Computed values

| crystal | symmetry | theory | result |
|---|---|---|---|
| Cs12Ag6BiTa5Te24 | F222 | r2SCAN+rVV10 | bulk modulus B_0 15 GPa |
| nickel gallium oxide (Ni6GaO8) | Fm-3m | DFT-r2SCAN | D_calc 6.46 g cm⁻³; energy relative to competing phases 79 meV/atom; E_coh 4.79 eV atom⁻¹; density of states at the Fermi level 0.51 per eV per atom |